Simulation summary

Within DFT-LDA, L10 TiGa is found to have a volume of 14.6 Å^3/atom.

Within HSE06@PBE, Ga5Al3Se8 in P3m1 is found to have a calculated band gap of 1.72 eV.

Within AM05, perovskite RbMnF3 in Pm-3m (+2% biaxial strain in the (001) plane) is found to have a volume of 15.6 Å^3/atom.

Within DFT (PBE), tetragonal Ba2TiSnO6 in #123 is found to have an E_form of -2.56 eV/atom.

rhombohedral NaY2FeO6 in #148 (uniaxial strain ε = +1.5% along [0001]) was studied in PBEsol+U (remark: doubtful), where its hole effective mass mh* harmonically averaged over directions equals 3.438 m0.

Within PBE+D3(BJ), monoclinic CaZnCl4 in #10 is found to have an E_form of -1.82 eV/atom.

tetragonal Co3NiSi8 in #139 (under biaxial strain of +2.25% in the (001) plane) was studied in DFT (PBEsol), where its lattice parameter a equals 5.458 Å, its lattice constant c equals 10.40 Å, its ρ equals 4.936 g/cm³, its average nearest-neighbour interatomic distance equals 2.319 Å, its smallest first-neighbour distance of cobalt equals 2.316 Å and its distance from cobalt to the furthest atom in its first coordination sphere equals 2.321 Å.

Within DFT-LDA, a 2D sheet of TiZrSe2Te2 (remark: doubtful) is found to have a work function Φ of 5.19 eV.